Calculated properties

crystal; theory; remark; energy at the permeation saddle point (free-atom limit taken as zero) [eV]; saddle-point energy for passage through the sheet, relative to the pristine-sheet adatom [eV]
one S atom on free-standing graphene with a four-atom hole (one C and its three neighbours); RPBE-D3(0) on r²SCAN+rVV10 geometries; "r2SCAN+rVV10 missed the one such barrier measured; bonds of the sheet break open; partly strain, at r2SCAN+rVV10's lattice constant"; -3.97; -3.36